First-principles data

ωB97M-V//ωB97X-D3(BJ) predicts that the gas-phase reaction RuOF₄ + CH₃OH → RuO(CH₃O)F₃ + HF (remark: this method missed its lab check on activation energies) has a Δ‡H at 298 K (singlet PES, referenced to separated reactants) of -9.7 kJ mol⁻¹.
DLPNO-CCSD(T)/CBS//B3LYP-D4 plus ωB97M-V/SMD solvation predicts that the reaction H₃PO₄ + Si(OH)₂(CH₂OH)(OSiH₃) → Si(OH)₂(CH₂OH)(OP(O)(OH)₂) + SiH₃(OH) in aqueous solution (undissociated molecules at 1 mol/L in pure water, no explicit solvent) (remark: checked against only a few measurements) has a Gibbs free energy of reaction at 25 °C of 0.5 kJ mol⁻¹.
HSE06 on r²SCAN geometries predicts that a Zn atom (bonded to 4 O; 2.51 Å from the defect) at an O vacancy (charge +2; the missing O was bonded to 4 Zn; nearest metals Zn at 1.9 Å, Zn at 2.2 Å, Zn at 2.5 Å, Zn at 2.5 Å and Zn at 3.3 Å) in amorphous In-Zn mixed oxide with a molar In-to-Zn ratio of 1:5 (remark: such values missed their lab check; a learned potential made the glass) has a nuclear quadrupole coupling constant C_Q of ⁶⁷Zn of -16.9 MHz.
r²SCAN ΔSCF on r²SCAN+rVV10 geometries gives an N atom (in C4H13AlN; bonded to 3 C and Al) of the adsorbed product of the step O-H* + AlH3(NEtMe2) → O-AlH2(NEtMe2)* + H2 on hydroxylated α-Al₂O₃(0001) slab carrying 15.3 bridging OH groups per square nanometer of surface (coverage 0.73 per nm²) (remark: not checked against measurements; the product may have lower forms) a core-level N 1s binding-energy shift (relative to N bonded to 3 C and Al in gaseous AlH3(NEtMe2)) of -1.88 eV, an initial-state part of the N 1s shift (relative to N bonded to 3 C and Al in gaseous AlH3(NEtMe2)) of -1.07 eV and a final-state (screening) part of the N 1s shift (relative to N bonded to 3 C and Al in gaseous AlH3(NEtMe2)) of -0.81 eV.